DFT results

amorphous SiO<sub>2</sub> with 4.1 OH/nm², reaction Mo(CO)6 → Mo(CO)5* + CO at a full inhibitor layer of butyltrihydroxysilane (bound by Si(nBu)(OH)3 + H* → SiC4H11O2* + H2O; 2.8 per nm²), less one molecule per cell,, 1.45 nm² supercell, gas pressure 10 Pa; transition-state theory on ωB97M-V//r²SCAN+rVV10 (remark: not checked against measurements; an unconfirmed saddle; one patch of a glass that a learned potential made; the slab has a lower form; with estimated vibrations); log10(k/s⁻¹) from the adsorbed state at 250 °C: -0.7
amorphous Si<sub>3</sub>N<sub>4</sub> functionalized with fluorine at 4.3 atoms/nm² and NH at 4.3 groups/nm², reaction F* + RuO4 → RuO4F* (bound by one of its O in the place of that F), 1.16 nm² supercell, gas pressure 10 Pa; transition-state theory on HSE06-D3(BJ)//r²SCAN+rVV10 (remark: r2SCAN+rVV10 missed its lab check on sticking probabilities; a higher saddle may lie on the way; its edge-sharing tetrahedra may be unusually reactive; one patch of a glass that a learned potential made; the slab has a lower form; with estimated vibrations); log10(k/s⁻¹) from the adsorbed state at 250 °C: -5.9
amorphous Al<sub>2</sub>O<sub>3</sub> with 7.2 OH/nm², reaction O-H* + Mo(NtBu)2(NMe2)2 → O-Mo(NtBu)2(NMe2)* + HNMe2 (Mo(NtBu)2(NMe2)2 = bis(tert-butylimido)bis(dimethylamido)molybdenum) at a full inhibitor layer of aniline (bound by aniline + OH* → C6H6N* + H2O; 4.5 per nm²), less one molecule per cell,, 1.11 nm² supercell, gas pressure 10 Pa; transition-state theory on rev-vdW-DF2//r²SCAN+rVV10 (remark: not checked against measurements; crowded by its periodic images; from a constrained structure, not a true saddle; one patch of a glass that a learned potential made; the slab has a lower form; with estimated vibrations); log10(k/s⁻¹) from the adsorbed state at 250 °C: -50.0
clean Ru(0001), reaction [C6H15O3Si]* + Hf(NMe2)4 → NMe2* + [C6H15O3Si]Hf(NMe2)3* (Hf(NMe2)4 = tetrakis(dimethylamido)hafnium) at a full inhibitor layer of trimethoxy(propyl)silane (bound by Si(nPr)(OMe)3 → SiC6H15O3* + ½ H2; 1.9 per nm²), 1.57 nm² supercell, gas pressure 10 Pa; transition-state theory on optB88-vdW//r²SCAN+rVV10 (remark: not checked against measurements; an unconfirmed saddle; with estimated vibrations); log10(k/s⁻¹) from the adsorbed state at 250 °C: -9.5
amorphous HfO2 with 6.7 OH per nm², reaction O-[C3H9Si]* + Hf(NMe2)4 → O-Hf(NMe2)3* + [C3H9Si]NMe2 (Hf(NMe2)4 = tetrakis(dimethylamido)hafnium) at a full inhibitor layer of hexamethyldisilazane (bound by SiMe3(NHSiMe3) + H* → SiC3H9* + SiC3H11N; 2.5 per nm²), less one molecule per cell,, 1.19 nm² cell, gas at 10 Pa; transition-state theory on HSE06-D3(BJ)//r²SCAN+rVV10 (remark: not checked against measurements; from a constrained structure, not a true saddle; one patch of a glass that a learned potential made; other bonds change too; with estimated vibrations); log10(k/s⁻¹) from the adsorbed state at 250 °C: -3.4